r2SCAN gives a Ga atom (bonded to 4 O and 1 H; to 4 O without the defect; 1.57 Å from the defect) at an O vacancy holding one H (charge -1; as H on metal; the missing O was bonded to 2 In and 1 Ga; nearest metals Ga at 1.6 Å, In at 2.1 Å, In at 2.7 Å, Ga at 3.5 Å and Ga at 3.6 Å) in amorphous InGaZnO4 generated with a cooling rate of 270 K/ps (remark: such values missed their lab check; a learned potential made the glass; it may ionize in a larger cell; metals trap two of the electrons, and in HSE06 such forms are almost never as stable as charge +1) a quadrupole coupling C_Q of ⁷¹Ga of 26.1 MHz and a field-gradient asymmetry η of 0.68.
r²SCAN with semicore states gives a Ga atom (bonded to 4 O at 1.83 to 1.93 Å) in amorphous form of Ga2O3 (pristine structure from quench run 1) (remark: such values missed their lab check; a learned potential made the glass) a quadrupole coupling C_Q of ⁷¹Ga of -12.6 MHz.